Calculated properties

formula & symmetry & system & method & remark & result \\
\hline
Ta$_4$Mo & C2/m, no. 12 & - & EAM (force field) & without LO-TO splitting & top optical phonon 199 cm⁻¹ \\
In$_2$SbAlAs$_4$ & R3m, no. 160 & - & PET-OMAD-S (machine-learned potential) & without LO-TO splitting & top optical phonon 336 cm⁻¹ \\
Nb$_2$Pd & Fmmm, no. 69 & ε$_{biax}$ = +1% in the (100) plane & DFT-LDA & - & calculated band gap 0.00 eV \\
BaPd2P2 & P4/mmm & on the lattice of CaPd2P2 & r2SCAN-L & - & density of states within about 0.2 eV of the Fermi level 0.319 states/eV per atom \\